## hydroxylated (0001) surface of α-quartz SiO2 with 9.7 geminal Si-OH groups per nm², etch step (*O)SiF3 + FNO(g) → *ONO + SiF4(g) (FNO breaking the last Si-O back bond; once the site has reacted with 1 HF), 1.44 nm² slab model
HSE06-D3(BJ)//r²SCAN+rVV10 results
remark: not checked against measurements; a better way to the gas may need less
energy required to desorb the volatile reaction product: 0.42 eV

## (-111)-oriented monoclinic ZrO2 after surface hydroxylation (4.5 × 10¹⁴ OH/cm² in bridging sites), surface Zr atom (bonded to 6 O, and to O of the adsorbate; 1.6 Å below the adsorbate-free surface's top heavy atom) beside intact adsorbed MeCHO, adsorbate coverage of 0.75 per nm²
PBEsol ΔSCF on r²SCAN+rVV10 geometries results
remark: its lab check passed, but had no case like this; a bond of the surface opens; less sure for a transition metal in a compound
Zr 3d5/2 chemical shift referenced to the substrate's own Zr 3d5/2 line: -0.04 eV

## aqueous cleavage of the Si-N bond of Si(OPO(OH)2)(OH)2-NHSiH3 (a cluster model of nitride in phosphoric acid) by H3PO4 with H3O⁺, extra explicit H2O: 3, etchant: 1 mol/L, preassociated, mechanism: associative
LC-ωPBE-D3(BJ)/SMD//B3LYP-D4 results
remark: this method missed its lab check
Gibbs free energy of the reactant complex relative to the separated reactants at 25 °C: -5.4 kJ/mol
ΔG_TS1 referenced to the separate reactants (Si–O bond making and H transfer, T = 25 °C): 9.6 kJ/mol
ΔG of the adduct intermediate with respect to the separate reactants at 25 °C: -23.1 kJ/mol
ΔG(isolated reactants → transition state 2) for cleavage of the Si–N bond at 25 °C: 8.1 kJ/mol
relative Gibbs energy of the post-reaction complex (25 °C, separated reactants as zero): -76.1 kJ/mol

## fluorinated anatase TiO2(101), with 10.3 F per nm², reaction Ti* + 4 F* + H(Me2amd)(g) → Ti vacancy + TiF3(Me2amd)(g) + HF(g) (Me2amd = N,N'-dimethylacetamidinate) at a top Ti atom (originally bonded to 4 O and 2 F), 1.16 nm² cell
ωB97M-V//r²SCAN+rVV10 results
remark: r2SCAN+rVV10 missed its lab check on which materials etch
energy of the overall reaction per atom removed: 3.97 eV